DFT results

Q: What does DFT (PBE) give for Ta4CN (P31m) (remark: doubtful: it includes the strain energy of another functional's geometry)?
A: The relative energy E_rel (reference: P312 ordering) is -2.220 meV/atom.

Task: estimate the DFT (PBE) result for strontium zinc oxide (No. 156) (at p = 0.5 GPa).
Answer: elastic constant C33 128.6 GPa, elastic constant C44 6.40 GPa, isotropic Poisson ratio (VRH) 0.443, polycrystalline longitudinal sound velocity 4.366 km/s, S-wave velocity of the polycrystalline material 1.400 km/s and ΘD (elastic) 184.6 K

Q: What does revPBE give for HfZr2CN2 (No. 71)?
A: The computed band gap Eg is 0.00 eV.

Task: estimate the PBE+U result for Rb3NiV2O8 (No. 164).
Answer: net magnetization 0.16 Bohr magnetons per atom

Task: estimate the MACE-MPA-0 (machine-learned potential) result for TaNb2TiC3 (R3m).
Answer: formation enthalpy -0.62 eV atom⁻¹

Task: estimate the rVV10 result for HfSnS3Se (No. 156).
Answer: incompressibility 37 GPa

Q: What does SevenNet-0 (machine-learned potential) give for ordered Sc0.8Al0.2N (No. 139)?
A: The lowest q = 0 optical phonon frequency ν_opt (minus sign if imaginary) is -151.2 cm-1.

Task: estimate the hybrid DFT (HSE06) result for delafossite CuAlO2 (R-3m).
Answer: computed band gap Eg 3.51 eV

Q: What does MACE-MPA-0 (machine-learned potential) give for In3AsSb2 (No. 44) (+1.5% strain along [100], no Poisson relaxation)?
A: The strain energy is 1.727 meV/atom and the uniaxial stress (tension positive) is 1.070 GPa.

Q: What does DFT (LDA) give for LaYAl2O6 (No. 123)?
A: The lowest q = 0 optical phonon frequency ν_opt (minus sign if imaginary) is -67.19 cm-1.

Q: What does PBEsol+U give for ordered PbSe0.5Te0.5 (No. 156)?
A: The mean atomic volume is 38.6 Å³/atom.

Q: What does DFT (PBEsol) give for BST50 (No. 225)?
A: The ρ is 5.646 g cm⁻³, the mean nearest-neighbor separation is 2.134 Å, the unit-cell parameter a is 7.885 Å and the avg. NN distance at the Ba site (8 neighbors) is 2.788 Å.